Computed values

HSE06 run on C [No. 227], substitutional Li, charge 0, spin 3/2, about C3v symmetry, nucleus: C with 3 C at 1.48 Å and 1 Li at 1.74 Å, with the most spin finished: principal ¹³C hyperfine value (smallest in size) = 7.83 MHz, principal ¹³C hyperfine value (middle in size) = 7.83 MHz, principal ¹³C hyperfine value (largest in size) = 74.4 MHz, core-polarization part of the isotropic ¹³C hyperfine coupling = -26.0 MHz
rev-vdW-DF2 run on bare Ru(0001), band of the C-H stretch of CH3 bonded to N (the highest in wavenumber of 3 such; 2 modes per cell) at the reacting site after the step SiMe3* → SiMe2* + Me* (earlier: SiMe3(NMe2) dissociates at its bond to NMe2), 1.0 nm² cell (remark: such values missed their lab check in r2SCAN+rVV10; the product may have lower forms) finished: harmonic wavenumber (intensity-weighted mean) = 2887 cm-1
RPBE run on B in an interstitial site at the Σ5 (210)[001] symmetric tilt grain boundary of fcc Cu, 30-site bicrystal, 3.6 Å wide at its narrowest, GBs every 12 Å, one B atom per 0.14 nm² of GB, strained along the GB normal at 0 K with lateral lattice constants fixed, ε = 0 at the pristine bicrystal length, positive = tensile finished: normal stress (at 18% strain) = 15.1 GPa, normal stress (at 21% strain) = 15.8 GPa, normal stress (at 24% strain) = 16.3 GPa, normal stress (at 25.5% strain) = 16.4 GPa
PBEsol on r2SCAN geometries run on Mo3Si [Pm-3n], V on Mo's site, rich limits set by the pure elements or spontaneous vacancies, ignoring other compounds (remark: not checked against measurements) finished: solution energy (Mo-rich, V from bulk V) = -0.52 eV, solution energy (Si-rich, V from bulk V) = -1.01 eV
optB88-vdW//rev-vdW-DF2 run on layer of adsorbed CH3O on Al-terminated D0₂₃-ZrAl3(110), A = 1.47 nm² (remark: not checked against measurements; the surface itself rearranges) finished: mean formation energy per adsorbate (8.2 per nm², against CH4(g), H2O(g) and H2(g)) = -0.46 eV, mean formation energy per adsorbate (10.9 per nm², against CH4(g), H2O(g) and H2(g)) = -0.34 eV
r²SCAN run on HfO2 [Pca21], N on O's site, on the O site with 3 Hf neighbours at a mean 2.10 Å, net spin 1 μB at charge +2 and 0 μB at charge +1, in a metastable form at charge +1 (remark: such values missed their lab check) finished: emission width at 0 K (electron capture at charge +2) = 0.53 eV
RPBE//rev-vdW-DF2 run on the reaction Si2H6* → SiH3SiH2* + H* on Si-terminated CoSi2(111) precovered with 1.8 PF3 per nm², 1.12 nm² cell (remark: the barrier may be far too high, as the top wasn't joined to the reactant; no saddle, as the path falls straight to the products; the reactant is unbound in this method, so this means little) finished: energy of the proposed path's top above the adsorbed reactant = 0.51 eV
PBEsol on HSE06 geometries run on 2H-AlN, complex of Li substituting for Al and Zn substituting for Al, charge -1, spin 1, about Cs symmetry, nucleus: N with 3 Al at 1.83 to 1.85 Å and 1 Li at 1.93 Å, 3.41 Å from the atom with the most spin, mean of 2 alike finished: isotropic ¹⁴N hyperfine coupling a = 1.81 MHz, axial ¹⁴N hyperfine coupling b (A∥ = a + 2b) = 1.83 MHz, quadrupole coupling eQVzz/h of ¹⁴N = -0.46 MHz, net spin on the atom (in its Voronoi cell) = 0.094 electrons